Simulation summary

DFT (r2SCAN) predicts that SrAuScS3 in P21/m (at 300 K) has a frequency below which heat is carried in 100 nm grains (50%) of 64 cm-1 and a frequency below which heat is carried in 100 nm grains (90%) of 197 cm-1. r2SCAN+rVV10 gives monoclinic HfSeS in P2₁/m an isochoric specific heat at 298 K of 0.240 J/(g K). DFT (r2SCAN) gives CaIn2P2 in P63/mmc an electronic permittivity of 10.1, an ionic permittivity of 6.96, a refractive index of 3.18, a birefringence of 0.145, a reflectance below the gap of 0.272 and an electronic polarisability of 22.3 Å³ per formula unit. r2SCAN+rVV10 predicts that orthorhombic SrSn₂Se₃ in Immm (remark: has imaginary modes; without LO-TO splitting) has a highest zone-center phonon frequency of 179 cm⁻¹. DFT (r2SCAN) gives alpha-Ga₄GeO₈ a highest mode slope of 5.1 cm-1/GPa, a highest mode Gruneisen parameter of 1.03, a least Gruneisen parameter of modes from 50 cm-1 of -0.7 and a bulk modulus of 166 GPa. DFT (r2SCAN) predicts that RuP3 in P-1 has a rms displacement along one axis at 0 K (Ru) of 0.029 Å and a rms displacement along one axis at 0 K (P) of 0.042 Å. DFT (r2SCAN) predicts that Mg₃Al₂Si₃O₁₂ garnet (600 K) has a cubic forces at classical thermal displacements percent of harmonic of 17, a four phonon percent of heat carrying phonons scattering of 16 and a tunnelling percent of conductivity of 74. DFT (r2SCAN) predicts that BN in F-43m has a band gap's slope at 300 K (by vibrations at a fixed lattice) of -0.12 meV/K, a band gap's zero point shift (by vibrations at a fixed lattice) of -420 meV and a band gap's shift at 300 K (by vibrations at a fixed lattice) of -431 meV. DFT (r2SCAN) gives rhombohedral ordered Mg₀.₅Cd₀.₅S in R3m a volume of 24.0 Å³ per atom. DFT (r2SCAN) predicts that orthorhombic CaFe₂PN in Cmcm (600 K) has a cubic forces at classical thermal displacements percent of harmonic of 23, a four phonon percent of heat carrying phonons scattering of 6 and a tunnelling percent of conductivity of 3. r2SCAN with spin–orbit coupling predicts that electrons as charge carriers in rhombohedral MgSc₂SnO₆ in R3 has a Seebeck coefficient at 300 K (doping 1e+18 per cm³) of -424 μV/K, a Seebeck coefficient at 300 K (doping 1e+19 per cm³) of -232 μV/K, a Seebeck coefficient at 300 K (doping 1e+20 per cm³) of -80 μV/K and a Seebeck coefficient at 300 K (doping 1e+21 per cm³) of -19 μV/K. r2SCAN+U predicts that monoclinic Nb₉MoO₂₅ in C2 has a rms displacement at 298 K (Nb, a) of 0.070 Å, a rms displacement at 298 K (Nb, b) of 0.062 Å, a rms displacement at 298 K (Nb, c) of 0.071 Å, a rms displacement at 298 K (Mo, a) of 0.063 Å, a rms displacement at 298 K (Mo, b) of 0.081 Å and a rms displacement at 298 K (Mo, c) of 0.064 Å. HSE06 with spin–orbit coupling predicts that electrons as charge carriers in triclinic Bi₄MgO₈ in P1̄ has a Seebeck coefficient at 600 K (doping 1e+18 per cm³) of -616 μV/K, a Seebeck coefficient at 600 K (doping 1e+19 per cm³) of -418 μV/K, a Seebeck coefficient at 600 K (doping 1e+20 per cm³) of -225 μV/K and a Seebeck coefficient at 600 K (doping 1e+21 per cm³) of -73 μV/K. DFT (r2SCAN) predicts that rhombohedral Ti₂CN in R3̄m has a plasma energy of 6.3 eV, a root mean square Fermi speed of 0.68 ×10⁶ m/s, a coupling weighted logarithmic mean phonon energy of 43 meV, a coupling weighted root mean square phonon energy of 51 meV, a lambda times mean square phonon energy of 1200 meV² and a phonon energy below which half of lambda lies of 41 meV. r2SCAN with spin–orbit coupling predicts that electrons as charge carriers in orthorhombic Na₂CdCl₄ in Pbam has a Seebeck coefficient at 300 K (doping 1e+18 per cm³) of -387 μV/K, a Seebeck coefficient at 300 K (doping 1e+19 per cm³) of -198 μV/K and a Seebeck coefficient at 300 K (doping 1e+20 per cm³) of -61 μV/K. HSE06 with spin–orbit coupling predicts that p-type transport in orthorhombic In₂Te₃ (indium sesquitelluride) in Imm2 has a Seebeck coefficient at 300 K (doping 1e+18 per cm³) of 465 μV/K, a Seebeck coefficient at 300 K (doping 1e+19 per cm³) of 278 μV/K, a Seebeck coefficient at 300 K (doping 1e+20 per cm³) of 128 μV/K and a Seebeck coefficient at 300 K (doping 1e+21 per cm³) of 21 μV/K.